Relaxed structures from a DFT study of Mn at the coincidence interface of Mo(110) with TiN(001)

They can include metastable forms and reference structures, such as a clean host or a free molecule. Learned potentials proposed many of the starting structures, and made any amorphous part.

A slab (MnMo70N40Ti40, net moment 4.4 μB), relaxed in r2SCAN with the first 32 atoms held:
151
Lattice="8.1857 0 0 1.819 10.29 0 0 0 33.25" pbc="T T F"
N 4.089 0.005 12.863
N 6.086 2.062 12.922
N 3.911 8.238 12.922
N 8.182 0.005 13.041
Ti 6.168 0.064 13.035
Ti 4.034 2.011 12.991
Ti 6.02 4.098 13.034
Ti 3.977 6.202 13.034
Ti 5.963 8.289 12.991
Ti 3.829 10.236 13.035
N 2.019 2.01 13.082
Ti 8.172 2.113 13.133
N 4.009 4.092 13.115
N 8.086 4.113 13.121
Ti 1.993 4.152 13.093
Ti 8.005 6.148 13.093
N 1.911 6.187 13.121
N 5.988 6.208 13.115
Ti 1.825 8.187 13.133
N 7.979 8.29 13.082
Mo 4.084 3.924 15.32
Mo 5.913 6.376 15.32
Mo 2.296 1.404 15.428
Mo 7.701 8.896 15.428
Mo 7.676 1.217 15.636
Mo 5.024 1.285 15.592
Mo 6.889 3.854 15.612
Mo 3.108 6.446 15.612
Mo 4.973 9.015 15.592
Mo 2.321 9.083 15.636
Mo 1.295 3.851 15.683
Mo 8.702 6.449 15.683
Mn 2.023 0.029 4.473
N 2.044 0.004 6.511
N 6.137 0.005 6.494
N 4.048 2.076 6.53
N 8.126 2.082 6.545
N 1.95 4.128 6.533
N 6.045 4.125 6.536
N 3.954 6.172 6.526
N 8.046 6.178 6.544
N 1.856 8.225 6.534
N 5.966 8.22 6.537
Ti 4.123 0 6.628
Ti 8.148 0.014 6.639
Ti 3.914 8.197 6.646
Ti 1.989 2.103 6.653
Ti 6.088 2.078 6.691
Ti 4.002 4.126 6.715
Ti 8.086 4.128 6.72
Ti 1.903 6.174 6.718
Ti 6.005 6.175 6.717
Ti 8.004 8.225 6.706
Ti 2.041 0.006 8.647
N 4.089 0.006 8.667
Ti 6.14 0.006 8.714
N 8.184 0.006 8.702
N 1.996 2.064 8.72
Ti 4.034 2.059 8.721
N 6.091 2.066 8.705
Ti 8.145 2.06 8.727
Ti 1.955 4.119 8.747
Ti 6.042 4.125 8.749
Ti 3.951 6.178 8.741
Ti 1.866 8.243 8.719
N 3.907 8.237 8.69
Ti 5.951 8.239 8.724
N 8.002 8.235 8.738
N 3.998 4.12 8.754
N 8.091 4.122 8.751
N 1.906 6.179 8.75
N 6.001 6.179 8.755
Ti 8.048 6.179 8.757
Ti 4.088 0.005 10.834
Ti 6.101 2.056 10.842
Ti 3.894 8.245 10.849
N 2.037 0.006 10.863
N 6.141 0.005 10.868
Ti 8.184 0.005 10.873
Ti 1.989 2.053 10.895
N 4.041 2.063 10.874
N 8.141 2.062 10.909
N 1.951 4.118 10.93
Ti 3.994 4.116 10.905
N 6.047 4.124 10.906
Ti 8.098 4.111 10.884
Ti 1.9 6.188 10.884
N 3.951 6.178 10.902
Ti 6.003 6.185 10.908
N 8.047 6.181 10.935
N 1.857 8.239 10.909
N 5.956 8.237 10.875
Ti 8.009 8.248 10.877
Mo 4.089 0.005 17.677
Mo 3.177 2.6 17.727
Mo 5.879 2.579 17.711
Mo 4.999 5.15 17.71
Mo 4.118 7.72 17.711
Mo 6.82 7.7 17.727
Mo 1.367 0.045 17.778
Mo 0.46 2.551 17.789
Mo 2.304 5.143 17.767
Mo 7.694 5.157 17.767
Mo 9.538 7.749 17.789
Mo 8.63 10.255 17.778
Mo 2.295 1.281 19.977
Mo 4.994 1.294 19.978
Mo 7.707 1.29 19.986
Mo 1.357 3.857 19.975
Mo 4.102 3.859 19.971
Mo 6.817 3.865 19.973
Mo 3.18 6.435 19.973
Mo 5.896 6.44 19.971
Mo 8.64 6.443 19.975
Mo 2.29 9.01 19.986
Mo 5.003 9.006 19.978
Mo 7.703 9.019 19.977
Mo 1.355 0.01 22.209
Mo 6.823 0 22.209
Mo 0.462 2.577 22.198
Mo 3.175 2.584 22.21
Mo 5.884 2.556 22.211
Mo 4.999 5.15 22.195
Mo 7.719 5.138 22.184
Mo 2.278 5.162 22.184
Mo 4.114 7.744 22.21
Mo 6.822 7.715 22.21
Mo 9.535 7.723 22.198
Mo 4.089 0.005 22.25
Mo 2.283 1.272 24.448
Mo 7.693 1.314 24.428
Mo 1.339 3.867 24.418
Mo 4.106 3.856 24.437
Mo 6.825 3.876 24.383
Mo 3.172 6.425 24.382
Mo 5.892 6.444 24.437
Mo 8.658 6.434 24.418
Mo 2.305 8.986 24.428
Mo 7.715 9.028 24.448
Mo 4.992 1.313 24.472
Mo 5.006 8.987 24.472
Mo 3.043 2.578 26.51
Mo 8.61 2.615 26.515
Mo 1.388 7.685 26.514
Mo 6.953 7.724 26.509
Mo 1.166 0.107 26.577
Mo 2.333 5.09 26.559
Mo 7.664 5.212 26.559
Mo 8.832 10.192 26.578
Mo 5.408 4.017 26.749
Mo 4.588 6.287 26.749
